First-principles data

## isolated neutral Fe–As atom pair, lowest-lying state found, measured from the free-atom dissociation limit
scalar-relativistic Hartree-Fock results
remark: not checked against measurements
interatomic potential energy U(r) at r = 1.2 Å: 44.28 eV
interatomic potential energy U(r) at r = 1.3 Å: 29.02 eV
interatomic potential energy U(r) at r = 1.4 Å: 19.29 eV
interatomic potential energy U(r) at r = 1.5 Å: 13.06 eV
interatomic potential energy U(r) at r = 1.6 Å: 8.913 eV
interatomic potential energy U(r) at r = 1.8 Å: 3.904 eV

## an isolated pair of neutral Mn and In atoms, lowest electronic state found, relative to the separate atoms
scalar-relativistic r²SCAN results
remark: not checked against measurements
interatomic potential energy U(r) at r = 2.2 Å: 0.146 eV
interatomic potential energy U(r) at r = 2.4 Å: -0.616 eV
interatomic potential energy U(r) at r = 2.6 Å: -0.956 eV

## isolated neutral Ga–Ir atom pair, lowest-lying state found, measured from the free-atom dissociation limit
scalar-relativistic MP2 results
remark: not checked against measurements; lacks spin-orbit coupling, which matters here
interatomic potential energy U(r) at r = 1.6 Å: 7.083 eV
interatomic potential energy U(r) at r = 1.8 Å: -0.074 eV
interatomic potential energy U(r) at r = 2 Å: -2.784 eV

## isolated neutral P–Ag atom pair, lowest-lying state found, measured from the free-atom dissociation limit
scalar-relativistic LDA results
remark: not checked against measurements
interatomic potential energy U(r) at r = 2 Å: -2.088 eV
interatomic potential energy U(r) at r = 2.2 Å: -2.531 eV

## an isolated pair of neutral Cl and Ti atoms, lowest electronic state found, relative to the separate atoms
scalar-relativistic ωB97M-V results
remark: not checked against measurements
interatomic potential energy U(r) at r = 1.1 Å: 49.49 eV
interatomic potential energy U(r) at r = 1.2 Å: 32.09 eV
interatomic potential energy U(r) at r = 1.3 Å: 20.02 eV
interatomic potential energy U(r) at r = 1.4 Å: 11.78 eV
interatomic potential energy U(r) at r = 1.5 Å: 6.088 eV
interatomic potential energy U(r) at r = 1.6 Å: 2.183 eV

## isolated neutral He–Cl atom pair, lowest-lying state found, measured from the free-atom dissociation limit
scalar-relativistic LDA results
remark: not checked against measurements
interatomic potential energy U(r) at r = 2 Å: 0.106 eV
interatomic potential energy U(r) at r = 2.2 Å: 0.000 eV
interatomic potential energy U(r) at r = 2.4 Å: -0.033 eV
interatomic potential energy U(r) at r = 2.6 Å: -0.037 eV

## isolated neutral B–Ti atom pair, lowest-lying state found, measured from the free-atom dissociation limit
scalar-relativistic r²SCAN results
remark: not checked against measurements; r2SCAN's free Ti atom has a configuration that isn't the lowest in CCSD(T)
interatomic potential energy U(r) at r = 1.2 Å: 5.405 eV
interatomic potential energy U(r) at r = 1.3 Å: 2.462 eV
interatomic potential energy U(r) at r = 1.4 Å: 0.603 eV
interatomic potential energy U(r) at r = 1.5 Å: -0.563 eV
interatomic potential energy U(r) at r = 1.6 Å: -1.266 eV

## isolated neutral Ti–Zn atom pair, lowest-lying state found, measured from the free-atom dissociation limit
scalar-relativistic r²SCAN results
remark: not checked against measurements
interatomic potential energy U(r) at r = 0.5 Å: 1149.9 eV
interatomic potential energy U(r) at r = 0.6 Å: 604.0 eV
interatomic potential energy U(r) at r = 0.7 Å: 344.9 eV
interatomic potential energy U(r) at r = 0.8 Å: 210.5 eV

## isolated neutral Ar–Co atom pair, lowest-lying state found, measured from the free-atom dissociation limit
scalar-relativistic LDA results
remark: not checked against measurements
interatomic potential energy U(r) at r = 1.1 Å: 39.10 eV
interatomic potential energy U(r) at r = 1.2 Å: 24.89 eV
interatomic potential energy U(r) at r = 1.3 Å: 15.61 eV
interatomic potential energy U(r) at r = 1.4 Å: 9.391 eV
interatomic potential energy U(r) at r = 1.5 Å: 5.414 eV
interatomic potential energy U(r) at r = 1.6 Å: 2.983 eV

## isolated neutral F–S atom pair, lowest-lying state found, measured from the free-atom dissociation limit
scalar-relativistic CCSD(T) results
remark: not checked against measurements
interatomic potential energy U(r) at r = 0.1 Å: 10716.2 eV
interatomic potential energy U(r) at r = 0.125 Å: 7525.6 eV
interatomic potential energy U(r) at r = 0.15 Å: 5561.8 eV
interatomic potential energy U(r) at r = 0.2 Å: 3311.4 eV
interatomic potential energy U(r) at r = 0.25 Å: 2092.8 eV
interatomic potential energy U(r) at r = 0.3 Å: 1382.2 eV

## isolated neutral Cl–Re atom pair, lowest-lying state found, measured from the free-atom dissociation limit
scalar-relativistic CCSD(T) results
remark: not checked against measurements; lacks spin-orbit coupling, which matters here
interatomic potential energy U(r) at r = 1.6 Å: 6.111 eV
interatomic potential energy U(r) at r = 1.8 Å: -0.136 eV

## isolated neutral Ne–Te atom pair, lowest-lying state found, measured from the free-atom dissociation limit
scalar-relativistic Hartree-Fock results
remark: not checked against measurements
interatomic potential energy U(r) at r = 0.5 Å: 1018.5 eV
interatomic potential energy U(r) at r = 0.6 Å: 584.8 eV
interatomic potential energy U(r) at r = 0.7 Å: 361.1 eV
interatomic potential energy U(r) at r = 0.8 Å: 232.3 eV
interatomic potential energy U(r) at r = 0.9 Å: 146.5 eV
interatomic potential energy U(r) at r = 1 Å: 91.06 eV

## isolated neutral Be–Fe atom pair, lowest-lying state found, measured from the free-atom dissociation limit
scalar-relativistic ωB97M-V results
remark: not checked against measurements
interatomic potential energy U(r) at r = 0.1 Å: 7559.0 eV
interatomic potential energy U(r) at r = 0.125 Å: 5295.3 eV
interatomic potential energy U(r) at r = 0.15 Å: 3888.2 eV
interatomic potential energy U(r) at r = 0.2 Å: 2262.3 eV
interatomic potential energy U(r) at r = 0.25 Å: 1399.3 eV
interatomic potential energy U(r) at r = 0.3 Å: 909.3 eV

## isolated neutral Si–Ar atom pair, lowest-lying state found, measured from the free-atom dissociation limit
scalar-relativistic ωB97M-V results
remark: not checked against measurements
interatomic potential energy U(r) at r = 2.8 Å: 0.001 eV

## isolated neutral Ar–Tc atom pair, lowest-lying state found, measured from the free-atom dissociation limit
scalar-relativistic Hartree-Fock results
remark: not checked against measurements
interatomic potential energy U(r) at r = 1.2 Å: 57.08 eV
interatomic potential energy U(r) at r = 1.3 Å: 39.71 eV
interatomic potential energy U(r) at r = 1.4 Å: 28.08 eV
interatomic potential energy U(r) at r = 1.5 Å: 20.10 eV
interatomic potential energy U(r) at r = 1.6 Å: 14.58 eV
interatomic potential energy U(r) at r = 1.8 Å: 7.479 eV

## isolated neutral V–Pb atom pair, lowest-lying state found, measured from the free-atom dissociation limit
scalar-relativistic ωB97M-V results
remark: not checked against measurements
interatomic potential energy U(r) at r = 0.7 Å: 777.4 eV
interatomic potential energy U(r) at r = 0.8 Å: 465.3 eV
interatomic potential energy U(r) at r = 0.9 Å: 292.2 eV

## isolated neutral P–S atom pair, lowest-lying state found, measured from the free-atom dissociation limit
scalar-relativistic MP2 results
remark: not checked against measurements
interatomic potential energy U(r) at r = 0.9 Å: 100.6 eV
interatomic potential energy U(r) at r = 1 Å: 66.72 eV
interatomic potential energy U(r) at r = 1.1 Å: 41.99 eV
interatomic potential energy U(r) at r = 1.2 Å: 24.58 eV
interatomic potential energy U(r) at r = 1.3 Å: 12.92 eV
interatomic potential energy U(r) at r = 1.4 Å: 5.420 eV

## isolated neutral B–Os atom pair, lowest-lying state found, measured from the free-atom dissociation limit
scalar-relativistic LDA results
remark: not checked against measurements
interatomic potential energy U(r) at r = 0.5 Å: 584.8 eV
interatomic potential energy U(r) at r = 0.6 Å: 324.4 eV

## isolated neutral S–Zn atom pair, lowest-lying state found, measured from the free-atom dissociation limit
scalar-relativistic CCSD(T) results
remark: not checked against measurements
interatomic potential energy U(r) at r = 0.2 Å: 9094.0 eV
interatomic potential energy U(r) at r = 0.25 Å: 5678.8 eV
interatomic potential energy U(r) at r = 0.3 Å: 3683.9 eV
interatomic potential energy U(r) at r = 0.35 Å: 2471.1 eV
interatomic potential energy U(r) at r = 0.4 Å: 1724.8 eV
interatomic potential energy U(r) at r = 0.45 Å: 1250.7 eV

## isolated neutral Ga–Os atom pair, lowest-lying state found, measured from the free-atom dissociation limit
scalar-relativistic ωB97M-V results
remark: not checked against measurements; lacks spin-orbit coupling, which matters here
interatomic potential energy U(r) at r = 1.6 Å: 10.15 eV
interatomic potential energy U(r) at r = 1.8 Å: 2.222 eV
interatomic potential energy U(r) at r = 2 Å: -0.368 eV
interatomic potential energy U(r) at r = 2.2 Å: -1.843 eV

## isolated neutral N–Ne atom pair, lowest-lying state found, measured from the free-atom dissociation limit
scalar-relativistic PBE0 results
remark: not checked against measurements
interatomic potential energy U(r) at r = 0.7 Å: 61.01 eV
interatomic potential energy U(r) at r = 0.8 Å: 35.79 eV
interatomic potential energy U(r) at r = 0.9 Å: 22.07 eV
interatomic potential energy U(r) at r = 1 Å: 14.43 eV
interatomic potential energy U(r) at r = 1.1 Å: 10.02 eV
interatomic potential energy U(r) at r = 1.2 Å: 7.382 eV

## isolated neutral K–Rb atom pair, lowest-lying state found, measured from the free-atom dissociation limit
scalar-relativistic r²SCAN results
remark: not checked against measurements
interatomic potential energy U(r) at r = 3.25 Å: -0.024 eV
interatomic potential energy U(r) at r = 3.5 Å: -0.191 eV

## isolated neutral Sb–Xe atom pair, lowest-lying state found, measured from the free-atom dissociation limit
scalar-relativistic ωB97M-V results
remark: not checked against measurements
interatomic potential energy U(r) at r = 0.35 Å: 9900.0 eV
interatomic potential energy U(r) at r = 0.4 Å: 6949.2 eV
interatomic potential energy U(r) at r = 0.45 Å: 5008.6 eV
interatomic potential energy U(r) at r = 0.5 Å: 3702.8 eV
interatomic potential energy U(r) at r = 0.6 Å: 2080.2 eV
interatomic potential energy U(r) at r = 0.7 Å: 1240.1 eV

## isolated neutral S–K atom pair, lowest-lying state found, measured from the free-atom dissociation limit
scalar-relativistic PBE0 results
remark: not checked against measurements
interatomic potential energy U(r) at r = 1.6 Å: 7.031 eV
interatomic potential energy U(r) at r = 1.8 Å: 2.311 eV
interatomic potential energy U(r) at r = 2 Å: -0.281 eV
interatomic potential energy U(r) at r = 2.2 Å: -1.621 eV